DFT results

With hybrid DFT (HSE06), we obtain for interstitial C near the interface of SiO2 on 4H-SiC(1-100) (1.0 Å into the amorphous SiO2 from interface 2, bonded to 1 C + 3 Si at charge +2, bonded to 1 C + 2 Si at charge -2) (remark: one site in one model; one charge is only metastable; includes a wider rearrangement of the stack; the defect moves or rebonds away from this site; not converged with the cell's size; its depth differs with its charge; this method missed its lab check) a 0/-2 trap level above the valence band edge of 4H-SiC of 3.86 eV, an E_C − E(0/-2) for 4H-SiC of -0.73 eV, a (0/-2) charge transition level above the VBM of amorphous SiO2 of 6.34 eV and an E_C − E_t (0/-2, a-SiO2) of 1.14 eV.